First-principles data

tetragonal MgCoB (P4/nmm) was studied in r²SCAN, where its minimum Co–B interatomic distance equals 2.01 Å and its minimum Mg–Co interatomic distance equals 2.60 Å.
Within r²SCAN, orthorhombic PtAuSn2 (Pmmn) is found to have a minimum Au–Sn interatomic distance of 2.67 Å and a minimum Pt–Sn interatomic distance of 2.71 Å.
Within r²SCAN, monoclinic Na3PbF7 (Cm) is found to have a minimum Pb–F interatomic distance of 2.11 Å and a minimum Na–F interatomic distance of 2.26 Å.
rhombohedral TlCu2HgBr6 (R-3) was studied in r2SCAN+rVV10, where its minimum Cu–Br interatomic distance equals 2.33 Å, its minimum Hg–Br interatomic distance equals 2.80 Å and its minimum Tl–Br interatomic distance equals 3.07 Å.
Within r²SCAN, Fr3Sr2F7 (I4/mmm) is found to have a minimum Sr–F interatomic distance of 2.39 Å and a minimum Fr–F interatomic distance of 2.96 Å.
tetragonal RbLiCdTe2 (I-4m2) was studied in r2SCAN+rVV10, where its minimum Cd–Te interatomic distance equals 2.85 Å, its minimum Li–Te interatomic distance equals 2.85 Å and its minimum Rb–Te interatomic distance equals 3.85 Å.
tetragonal Ni14SiP (P4/mmm) was studied in r²SCAN, where its NN Ni–Ni separation equals 2.43 Å, its minimum Ni–P interatomic distance equals 2.43 Å and its minimum Ni–Si interatomic distance equals 2.44 Å.
monoclinic Nb3Sb3O13 (Cm) was studied in r²SCAN, where its minimum Nb–O interatomic distance equals 1.87 Å and its minimum Sb–O interatomic distance equals 1.94 Å.
Within r2SCAN+rVV10, C16H22N2O20P4Zn3 (P-1) is found to have a minimum H–O interatomic distance of 0.97 Å, a minimum N–H interatomic distance of 1.04 Å, a minimum H–C interatomic distance of 1.08 Å, a minimum C–O interatomic distance of 1.24 Å, a NN C–C separation of 1.38 Å and a minimum P–O interatomic distance of 1.50 Å.
Within r²SCAN, monoclinic Rb2BaZn2O4 (C2/m) is found to have a minimum Zn–O interatomic distance of 1.88 Å, a minimum Ba–O interatomic distance of 2.66 Å and a minimum Rb–O interatomic distance of 2.82 Å.
Within r²SCAN, tetragonal YAg4Al2 (I4/mmm) is found to have a NN Al–Al separation of 2.68 Å, a NN Ag–Ag separation of 2.73 Å and a minimum Y–Ag interatomic distance of 2.95 Å.
cubic Ca6Si2NF (Fm-3m) was studied in r²SCAN, where its minimum Ca–N interatomic distance equals 2.31 Å, its minimum Ca–F interatomic distance equals 2.45 Å and its minimum Ca–Si interatomic distance equals 3.37 Å.
Within r²SCAN, rhombohedral Sc4Ni2PdAg (R-3m) is found to have a minimum Sc–Ni interatomic distance of 2.76 Å, a minimum Sc–Pd interatomic distance of 2.77 Å and a minimum Sc–Ag interatomic distance of 2.84 Å.
tetragonal MnRh4CuGa2 (P4/mmm) was studied in r²SCAN, where its minimum Rh–Cu interatomic distance equals 2.58 Å, its minimum Rh–Ga interatomic distance equals 2.58 Å and its minimum Mn–Rh interatomic distance equals 2.60 Å.
Within r²SCAN, Ti5Pt6Al (Cmmm) is found to have a minimum Pt–Al interatomic distance of 2.73 Å and a minimum Ti–Pt interatomic distance of 2.75 Å.
hexagonal BaPd3Ga2 (P6/mmm) was studied in r²SCAN, where its minimum Pd–Ga interatomic distance equals 2.59 Å and its minimum Ba–Ga interatomic distance equals 3.36 Å.
Within r2SCAN+rVV10, orthorhombic FrYZnPo3 (Cmcm) is found to have a minimum Zn–Po interatomic distance of 2.73 Å, a minimum Y–Po interatomic distance of 3.14 Å and a minimum Fr–Po interatomic distance of 3.94 Å.
Within r²SCAN, monoclinic Pd2RuF8 (C2/m) is found to have a minimum Ru–F interatomic distance of 1.88 Å and a minimum Pd–F interatomic distance of 2.15 Å.
Ca2PdAuAs2 (P-6m2) was studied in r²SCAN, where its minimum Au–As interatomic distance equals 2.48 Å, its minimum Pd–As interatomic distance equals 2.48 Å and its minimum Ca–Pd interatomic distance equals 3.17 Å.
Within r²SCAN, Rh2PdSn (Fm-3m) is found to have a minimum Rh–Pd interatomic distance of 2.72 Å and a minimum Rh–Sn interatomic distance of 2.72 Å.
Within r²SCAN, orthorhombic CaHf2F11 (Ibam) is found to have a minimum Hf–F interatomic distance of 2.01 Å and a minimum Ca–F interatomic distance of 2.34 Å.
Within r²SCAN, La2Fe3Ni (R-3m) is found to have a NN Fe–Fe separation of 2.60 Å, a minimum Fe–Ni interatomic distance of 2.73 Å and a minimum La–Ni interatomic distance of 3.06 Å.
Within r2SCAN+rVV10, monoclinic BaSn2S3 (C2/c) is found to have a minimum Sn–S interatomic distance of 2.55 Å and a minimum Ba–S interatomic distance of 3.09 Å.
Within r2SCAN+rVV10, monoclinic CaLaY2As4 (P2/m) is found to have a minimum Y–As interatomic distance of 2.91 Å, a minimum Ca–As interatomic distance of 3.02 Å and a minimum La–As interatomic distance of 3.03 Å.
Within r²SCAN, rhombohedral V2Te3 (R-3c) is found to have a minimum V–Te interatomic distance of 2.76 Å.
orthorhombic CsHgNiF6 (Imma) was studied in r2SCAN+U, where its minimum Ni–F interatomic distance equals 1.82 Å, its minimum Hg–F interatomic distance equals 2.17 Å and its minimum Cs–F interatomic distance equals 2.95 Å.
M'-type terbium tantalate was studied in r²SCAN, where its minimum Ta–O interatomic distance equals 1.87 Å and its minimum Tb–O interatomic distance equals 2.30 Å.
Within r2SCAN+rVV10, monoclinic La4SiTeSe2 (P2/m) is found to have a minimum La–Si interatomic distance of 3.03 Å, a minimum La–Se interatomic distance of 3.04 Å and a minimum La–Te interatomic distance of 3.19 Å.
Within r²SCAN, Ca3Mg (Cmcm) is found to have a minimum Ca–Mg interatomic distance of 3.43 Å.
tetragonal LiMgRhF6 (P42nm) was studied in r²SCAN, where its minimum Mg–F interatomic distance equals 1.98 Å, its minimum Rh–F interatomic distance equals 1.98 Å and its minimum Li–F interatomic distance equals 2.00 Å.
Within r²SCAN, monoclinic RbBa2ReO6 (P21/c) is found to have a minimum Re–O interatomic distance of 1.88 Å, a minimum Ba–O interatomic distance of 2.62 Å and a minimum Rb–O interatomic distance of 2.71 Å.
Within r2SCAN+U, monoclinic RbPuNbO6 (C2) is found to have a minimum Pu–O interatomic distance of 1.80 Å, a minimum Nb–O interatomic distance of 1.83 Å and a minimum Rb–O interatomic distance of 2.90 Å.